Computed values

With r²SCAN+rVV10, we obtain for a 5-layer stack of WS2 in AbA CaC BcB CaC AcA stacking (stacking listed bottom to top, anions in uppercase) (remark: not checked against measurements) a valence-band maximum (VBM) at Γ vs. vacuum above the slab of -5.336 eV, a layer 1 contribution to the VBM (layers counted from the bottom) of 10 %, a layer 2 contribution to the VBM (layers counted from the bottom) of 30 %, a layer 3 contribution to the VBM (layers counted from the bottom) of 32 %, a layer 4 contribution to the VBM (layers counted from the bottom) of 22 % and a layer 5 contribution to the VBM (layers counted from the bottom) of 5 %. With HSE06 on r²SCAN+rVV10 geometries, we obtain for a 5-layer WSe2 slab with the stacking sequence AbA-BcB-AbA-BaB-AbA (stacking listed bottom to top, anions in uppercase) (remark: not checked against measurements) a valence-band maximum (VBM) at Γ vs. vacuum above the slab of -5.228 eV, a layer 1 contribution to the VBM (layers counted from the bottom) of 8 %, a layer 2 contribution to the VBM (layers counted from the bottom) of 34 %, a layer 3 contribution to the VBM (layers counted from the bottom) of 36 %, a layer 4 contribution to the VBM (layers counted from the bottom) of 19 % and a layer 5 contribution to the VBM (layers counted from the bottom) of 4 %. With LDA, we obtain for monolayer NbOCl2 in the NbOI2 structure (biaxial strain: -4%, starting geometry for relaxation: polar) (remark: not checked against measurements; it has no polar well) a VBM energy with the top-side vacuum level set to zero of -6.049 eV and a CBM vs. vacuum (top surface) of -5.531 eV. With LDA, we obtain for a 3-layer MoS2 nanosheet with AbA–BcB–CbC interlayer registry (stacking listed bottom to top, anions in uppercase) (remark: not checked against measurements) a VBM energy with the top-side vacuum level set to zero of -5.517 eV and a CBM vs. vacuum (top surface) of -4.567 eV.